Calculations on hcp Rb (No. 194) with SevenNet-0 (machine-learned potential) (remark: doubtful: the result may have an error that comes from the set-up or the analysis) yield an E − E_bcc of 0.00 meV per atom.
Calculations on hcp K (No. 194) with PBE (remark: doubtful: it includes the strain energy of another functional's geometry) yield an E − E_bcc of -4.97 meV per atom.
Calculations on Na (P63/mmc) with MS2 (remark: doubtful: it includes the strain energy of another functional's geometry) yield an E − E_bcc of -0.59 meV per atom.